DFT results

Within transition-state theory on rev-vdW-DF2//r2SCAN+rVV10 (no better than guessing on published processes), the initial uptake of methylsilane with no inhibitor on Si0.5Ge0.5(100)-(2×1), with one H on each dimer atom versus amorphous SiO2 with 4.1 OH per nm² (p_precursor = 10 Pa) (remark: this method missed its lab check on sticking probabilities; first steps on ideal surfaces, not a film's selectivity; one patch of a glass that a learned potential made; the slab has a lower form; this approach missed its lab check on selectivity) is found to have a log10 of the uptake rate on H-terminated SiGe over that on SiO2 (400 °C) of -2.9, a log10 of the uptake rate on H-terminated SiGe over that on SiO2 (500 °C) of -2.3 and a log10 of the uptake rate on H-terminated SiGe over that on SiO2 (600 °C) of -1.8.